First-principles data

Calculations on a single Al adatom on free-standing pristine graphene under 4% biaxial tensile strain with r²SCAN+rVV10 (remark: not checked against measurements) yield a barrier to pass through the sheet from where it lands of 7.15 eV.

With RPBE on r²SCAN+rVV10 geometries, we obtain for lone copper adatom on suspended monolayer graphene with a subnanometre one-ring pore (six C atoms removed) whose 6 edge atoms are each capped by one fluorine atom (remark: not checked against measurements; a trap on the path costs more to leave) a barrier to pass through the sheet from where it lands of 1.20 eV.

Calculations on one Ir atom on free-standing monolayer 1H-MoS2 with one S vacancy in the upper face with HSE06+rVV10 on r²SCAN+rVV10 geometries (remark: not checked against measurements) yield a barrier to pass through the sheet from where it lands (from above) of 3.98 eV and a barrier to pass through the sheet from where it lands (from below) of 1.68 eV.

Calculations on one Au adatom on free-standing monolayer 1H-MoS₂ with a 21.8° pentagon-heptagon tilt boundary containing S-S bonds with HSE06+rVV10 on r²SCAN+rVV10 geometries (remark: not checked against measurements; a trap on the path costs more to leave) yield a barrier to pass through the sheet from where it lands of 0.62 eV.

With rev-vdW-DF2 on r²SCAN+rVV10 geometries, we obtain for one Ir atom on free-standing monolayer h-BN with a single B vacancy, at 4% biaxial tension (remark: not checked against measurements; leaving the opening costs more) a barrier to pass through the sheet from where it lands of 1.10 eV.

Calculations on single V atom on free-standing ML 1T-HfSe₂ with a top-bottom Se vacancy pair at the shortest possible separation with RPBE on r²SCAN+rVV10 geometries (remark: not checked against measurements; the top is a crossing of two electronic states; the empty opening is metastable; assumes that the spin changes freely) yield a barrier to pass through the sheet from where it lands of 0.92 eV and a barrier to pass through the sheet from its deepest site of 1.04 eV.

With HSE06+rVV10 on r²SCAN+rVV10 geometries, we obtain for isolated Rh atom on free-standing monolayer h-BN with a four-atom hole (one N and its 3 neighbours) passivated by one H on each of its 6 rim atoms (remark: not checked against measurements) a barrier to pass through the sheet from where it lands of 0.54 eV and a barrier to pass through the sheet from its deepest site of 0.59 eV.

Calculations on one W atom on free-standing graphene with a Stone-Wales defect with HSE06+rVV10 on r²SCAN+rVV10 geometries (remark: not checked against measurements) yield a barrier to pass through the sheet from where it lands of 3.12 eV.

Calculations on single ruthenium adatom on an unsupported perfect monolayer of h-BN with rev-vdW-DF2 on r²SCAN+rVV10 geometries (remark: not checked against measurements; the top is a crossing of two electronic states) yield a barrier to pass through the sheet from where it lands of 4.95 eV.

With rev-vdW-DF2 on r²SCAN+rVV10 geometries, we obtain for 1H-MoTe₂ monolayer, free-standing, with one top-side Te point vacancy and one Ru atom (remark: not checked against measurements; from below, a trap on the path costs more to leave; this method shows no barrier at that structure) a barrier to pass through the sheet from where it lands (from below) of -0.01 eV.

Calculations on single Pd atom on freestanding monolayer 1H-TaS₂ with a V_Ta defect with RPBE on rev-vdW-DF2 geometries (remark: not checked against measurements; a trap on the path costs more to leave; leaving the opening costs more) yield a barrier to pass through the sheet from where it lands of 0.17 eV.

With r²SCAN+rVV10, we obtain for one gold atom on an unsupported, defect-free monolayer of 1T-ZrS₂ (remark: not checked against measurements) a barrier to pass through the sheet from where it lands of 2.18 eV.

Calculations on lone sodium atom on a free-standing one-layer h-BN membrane with a 21.8° pentagon/heptagon tilt grain boundary of the B-B bonded type with rev-vdW-DF2 on r²SCAN+rVV10 geometries (remark: not checked against measurements) yield a barrier to pass through the sheet from where it lands (from above) of 6.00 eV and a barrier to pass through the sheet from where it lands (from below) of 5.83 eV.

With HSE06+rVV10 on r²SCAN+rVV10 geometries, we obtain for single Zn atom on freestanding 1H-MoS₂ monolayer with two adjacent S column vacancies (four S atoms missing) (remark: not checked against measurements) a barrier to pass through the sheet from where it lands of 1.81 eV.

Calculations on one Pt atom on free-standing monolayer h-BN with a single B vacancy, at 4% biaxial tension with HSE06+rVV10 on r²SCAN+rVV10 geometries (remark: not checked against measurements; leaving the opening costs more) yield a barrier to pass through the sheet from where it lands of 0.73 eV.

With rev-vdW-DF2 on r²SCAN+rVV10 geometries, we obtain for one Y atom on free-standing monolayer 1H-MoS2 with one Mo vacancy (remark: not checked against measurements; a trap on the path costs more to leave; leaving the opening costs more) a barrier to pass through the sheet from where it lands of 0.14 eV.

With r²SCAN+rVV10, we obtain for one Sc atom adsorbed on free-standing monolayer h-BN with a six-atom (one-ring) hole whose 6 rim atoms are each capped by one H (remark: not checked against measurements) a barrier to pass through the sheet from where it lands of 0.55 eV.

With RPBE on rev-vdW-DF2 geometries, we obtain for single In atom on freestanding monolayer 1H-TaS₂ with a V_Ta defect (remark: not checked against measurements; a trap on the path costs more to leave; the highest hop lies on one face, not in the crossing) a barrier to pass through the sheet from where it lands of 0.11 eV.

Calculations on one Ni atom on free-standing monolayer 1H-MoS2 with a 21.8° tilt boundary of pentagons and heptagons, with Mo-Mo bonds with r²SCAN+rVV10 (remark: not checked against measurements; assumes that the spin changes freely; leaving the opening costs more) yield a barrier to pass through the sheet from where it lands of 0.97 eV.

Calculations on lone lithium adatom on suspended monolayer 1H-WS₂ with one W vacancy and its entire first S coordination shell of six atoms also vacant with RPBE on r²SCAN+rVV10 geometries (remark: not checked against measurements; the empty opening is metastable; leaving the opening costs more) yield a barrier to pass through the sheet from where it lands of 0.02 eV.

With rev-vdW-DF2 on r²SCAN+rVV10 geometries, we obtain for single Co atom on freestanding 1H-WSe₂ monolayer with two adjacent Se column vacancies (four Se atoms missing) (remark: not checked against measurements; assumes that the spin changes freely; leaving the opening costs more) a barrier to pass through the sheet from where it lands of 0.51 eV.

Calculations on one Ir atom on free-standing pristine graphene, at 2% biaxial tension with r²SCAN+rVV10 (remark: not checked against measurements) yield a barrier to pass through the sheet from where it lands of 6.82 eV.

With r²SCAN+rVV10, we obtain for one rhodium atom on an unsupported, defect-free monolayer of 1T-TiS₂ (remark: not checked against measurements) a barrier to pass through the sheet from where it lands of 1.69 eV.

With rev-vdW-DF2 on r²SCAN+rVV10 geometries, we obtain for one Ag atom on free-standing monolayer 1T-ZrS2 with one S vacancy in the upper face (remark: not checked against measurements) a barrier to pass through the sheet from where it lands (from above) of 2.75 eV and a barrier to pass through the sheet from where it lands (from below) of 1.41 eV.